Simulation summary

When the Cu_Ni defect in MnNiTi2O6 [R3] (substitution level 1/4) is calculated with DFT-r2SCAN, the length of lattice vector a is 5.083 Å, the c-axis lattice parameter is 13.85 Å, the average distance from the impurity site to the 6 nearest atoms is 2.133 Å and the atomic volume change ΔΩ/Ω_0 is -0.067 %.
When As2Te3 [C2/m] is calculated with PBE+D3(BJ), the length of lattice vector a is 14.06 Å, the unit cell dimension b is 4.035 Å, the c-axis lattice parameter is 9.719 Å, the ρ_calc is 6.453 g/cc, the mean NN distance is 2.749 Å and the lattice angle β of the conventional cell is 96.27 °. When it is measured, a = 14.4 Å (300 K, on the paper's own axes) and the density is 6.25 g/cm³ (monoclinic).
When InGa3P2Sb2 [Cm] is calculated with DFT-PBEsol, the length of lattice vector a is 7.213 Å, the unit cell dimension b is 4.168 Å, the c-axis lattice parameter is 13.83 Å, the ρ_calc is 5.105 g/cc, the mean NN distance is 2.500 Å and the mean interatomic distance between indium and its 4 nearest neighbouring atoms is 2.552 Å.
We ran DFT-PBEsol on the P_O defect in CsAgO [I4/mmm] (substitution level 1/12) and found that its length of lattice vector a is 10.28 Å, its c-axis lattice parameter is 6.200 Å, its average distance from the impurity site to the 2 nearest atoms is 2.276 Å and its atomic volume change ΔΩ/Ω_0 is 3.771 %.
We ran DFT-PBE on the Ga_Sn defect in Li2ZnSnS4 [I-4] (substitution level 1/4) and found that its length of lattice vector a is 5.643 Å, its c-axis lattice parameter is 10.85 Å, its average distance from the impurity site to the 4 nearest atoms is 2.323 Å and its atomic volume change ΔΩ/Ω_0 is -1.540 %.
When C substituting for N (4-fold site) in AlBN2 [Pm] (1 in 16) is calculated with DFT-r2SCAN, the length of lattice vector a is 3.175 Å, the unit cell dimension b is 2.803 Å, the c-axis lattice parameter is 4.516 Å, the average distance from the impurity site to the 2 nearest atoms is 1.668 Å and the atomic volume change ΔΩ/Ω_0 is 1.959 %.
When zinc tin arsenide [P3m1] is calculated with DFT-PBE, the length of lattice vector a is 4.196 Å and the c-axis lattice parameter is 6.909 Å.
We ran DFT-PBEsol on Pb2HfZrO6 [P4mm] and found that its length of lattice vector a is 4.109 Å, its c-axis lattice parameter is 4.210 Å, its ρ_calc is 9.113 g/cc, its mean NN distance is 2.130 Å, its mean interatomic distance between hafnium and its 6 nearest neighbouring atoms is 2.077 Å and its mean interatomic distance between zirconium and its 6 nearest neighbouring atoms is 2.092 Å.
When the Si_Al defect in InAlSb2 [R3m] (+0.75% (0001) biaxial strain ({111} of the parent cubic lattice), 1 out of 7 replaced) is calculated with DFT-PBEsol, the length of lattice vector a is 4.518 Å, the c-axis lattice parameter is 21.86 Å, the average distance from the impurity site to the 4 nearest atoms is 2.689 Å and the atomic volume change ΔΩ/Ω_0 is -0.042 %.
When WMoP2As2 [P1] is calculated with DFT-PBEsol, the length of lattice vector a is 3.194 Å, the unit cell dimension b is 5.128 Å, the c-axis lattice parameter is 5.933 Å, the ρ_calc is 8.722 g/cc, the mean NN distance is 2.354 Å and the mean interatomic distance between tungsten and its 7 nearest neighbouring atoms is 2.530 Å.
We ran DFT-PBE on the Si_Al defect in α-aluminum hydride (-1.6% biaxial strain in the (0001) plane, 1/16 doping) and found that its length of lattice vector a is 4.419 Å, its c-axis lattice parameter is 12.09 Å, its average distance from the impurity site to the 6 nearest atoms is 1.619 Å and its atomic volume change ΔΩ/Ω_0 is 1.707 %.
When a nanosheet of CuSnO2 is calculated with DFT-PBE, the length of lattice vector a is 3.844 Å and the geometric thickness (center to center of the outermost atoms) is 1.546 Å.
When Pb substituting for Sn in SnTe [I4/mmm] (under +1% of biaxial strain in the (001) plane, 1 in 16) is calculated with DFT-PBEsol, the length of lattice vector a is 4.485 Å, the c-axis lattice parameter is 6.287 Å, the average distance from the impurity site to the 6 nearest atoms is 3.198 Å and the atomic volume change ΔΩ/Ω_0 is 0.271 %.
When the Ti_Zr defect in WC-type zirconium monotelluride (5.56% Ti doping) is calculated with DFT-PBE, the length of lattice vector a is 3.789 Å, the c-axis lattice parameter is 3.880 Å, the average distance from the impurity site to the 6 nearest atoms is 2.876 Å and the atomic volume change ΔΩ/Ω_0 is -0.592 %.
We ran DFT (LDA) on SnSiGe2 [P3m1] and found that its length of lattice vector a is 4.079 Å, its c-axis lattice parameter is 6.734 Å, its ρ_calc is 4.999 g/cc, its mean NN distance is 2.454 Å and its d_min (non-H atoms only) is 2.402 Å.
We ran DFT-PBE on the Fe_Cu defect in quadruple perovskite SrCu3Sn4O12 (substitution level 1/6) and found that its length of lattice vector a is 7.819 Å, its average distance from the impurity site to the 4 nearest atoms is 2.031 Å and its atomic volume change ΔΩ/Ω_0 is 0.660 %.